Simulation summary

compound	space group	case	measured	theory	remark	result
WPd2Pt	I4/mmm	+4.5% biaxial strain in the (001) plane, other dimensions held	-	MS-B86bl	-	DOS within ~0.2 eV of EF 0.702 states/eV per atom; Fermi-surface average of vF 3.946 10⁵ m/s
Mn5ZnGa4	P4/mmm	(001) in-plane biaxial strain of +2.4%, no out-of-plane cell relaxation	-	PBEsol	-	DOS within ~0.2 eV of EF 0.575 states/eV per atom; degree of spin polarisation around EF -37.99 %; largest atomic spin magnetic moment 2.671 Bohr magnetons; average in-plane stress (tensile positive) 7.122 GPa
CuSn2	Fm-3m	-	-	HSE06	doubtful	DOS within ~0.2 eV of EF 0.458 states/eV per atom; Fermi-surface average of vF 11.77 10⁵ m/s
La2Ni4Sb2CN	C2/m	+1.5% axial strain along [010] at fixed cross-section	-	PBEsol	-	DOS within ~0.2 eV of EF 0.761 states/eV per atom; total energy per atom referenced to zero strain 2.113 meV atom⁻¹; uniaxial stress (tension positive) 2.707 GPa
Mo2RhNi	Pmmn	(001) in-plane biaxial strain of +2.25%, no out-of-plane cell relaxation	-	PBEsol	-	DOS within ~0.2 eV of EF 0.721 states/eV per atom; total energy per atom referenced to zero strain 25.58 meV atom⁻¹; average in-plane stress (tensile positive) 12.98 GPa
Mg3Cu4Al	I4/mmm	-	-	LDA	-	DOS within ~0.2 eV of EF 0.221 states/eV per atom
YPdAl5	P4/mmm	+1% uniaxial strain along [100], other dimensions held	-	PBEsol	-	DOS within ~0.2 eV of EF 0.314 states/eV per atom; total energy per atom referenced to zero strain 1.039 meV atom⁻¹; uniaxial stress (tension positive) 1.862 GPa
Hf4TiVN4	Cm	-	-	PBEsol	-	DOS within ~0.2 eV of EF 0.466 states/eV per atom
YHf2Al4	I4/mmm	-	-	PBEsol+SOC	-	DOS within ~0.2 eV of EF 0.819 states/eV per atom
UPS	P4/nmm	-	ordered moment = 1.6 μB (ZrSiS type, for U)	AM05+U+SOC	-	DOS within ~0.2 eV of EF 0.384 states/eV per atom; largest atomic spin magnetic moment 1.412 Bohr magnetons; largest orbital moment magnitude on any atom 3.265 Bohr magnetons
FePt4Zn	P4/mmm	-	-	PBEsol	-	DOS within ~0.2 eV of EF 0.604 states/eV per atom; degree of spin polarisation around EF -16.19 %; largest atomic spin magnetic moment 2.976 Bohr magnetons
Cu2PbSe2Te	Imm2	-	-	r²SCAN	-	DOS within ~0.2 eV of EF 0.583 states/eV per atom
CoPd	R-3m	-	CoPd (phase not stated): ordered moment = 2 μB (for Co, neutron diffraction)	PBEsol+SOC	-	DOS within ~0.2 eV of EF 1.085 states/eV per atom; largest atomic spin magnetic moment 1.879 Bohr magnetons; largest orbital moment magnitude on any atom 0.101 Bohr magnetons
Co4Rh	I4/m	under 16 GPa pressure	-	PBEsol	-	DOS within ~0.2 eV of EF 1.565 states/eV per atom; degree of spin polarisation around EF -15.07 %; largest atomic spin magnetic moment 1.516 Bohr magnetons; MCA energy (positive for easy-axis anisotropy) 0.038 meV atom⁻¹; MAE density (easy axis if positive) 0.584 MJ/m³; μ_orb of the most magnetic element 0.065 Bohr magnetons
Rh8Ge	I4/mmm	+1.5% equibiaxial strain in (110)	-	HISS	-	DOS within ~0.2 eV of EF 0.849 states/eV per atom
PtTi4Al5	P4/m	+1.2% uniaxial strain along [001]	-	PBEsol	-	DOS within ~0.2 eV of EF 0.598 states/eV per atom; total energy per atom referenced to zero strain 0.362 meV atom⁻¹; uniaxial stress (tension positive) 0.774 GPa
L12 NbAl3	-	-	-	rSCAN	-	DOS within ~0.2 eV of EF 0.508 states/eV per atom; Fermi-surface average of vF 5.606 10⁵ m/s
TaNbMo2	Pmmm	-3% equibiaxial strain in (010)	-	optB88-vdW	-	DOS within ~0.2 eV of EF 0.653 states/eV per atom; Fermi-surface average of vF 7.028 10⁵ m/s
TaFe4Hg	F-43m	at the lattice parameters of TaFe4Zn	-	TPSS	-	DOS within ~0.2 eV of EF 0.695 states/eV per atom; degree of spin polarisation around EF 5.03 %; largest atomic spin magnetic moment 1.732 Bohr magnetons
PtPdGe2Si2	R-3m	-	-	r²SCAN	-	DOS within ~0.2 eV of EF 0.325 states/eV per atom
Y4CGa2	I4/mmm	at the lattice parameters of Y4CSn2	-	PBEsol	-	DOS within ~0.2 eV of EF 0.794 states/eV per atom
YZnAl	P6_3/mmc	-	-	HSE06	doubtful: the average over energy may be far from the value at the Fermi level itself, and can even change the other way	DOS within ~0.2 eV of EF 0.401 states/eV per atom
NiSnPd3Al	P-6m2	-	-	HSE06	-	DOS within ~0.2 eV of EF 0.314 states/eV per atom
TiSnPtSe6	P3m1	uniaxial strain ε = -1% along [1-100]	-	r²SCAN+rVV10	-	DOS within ~0.2 eV of EF 0.135 states/eV per atom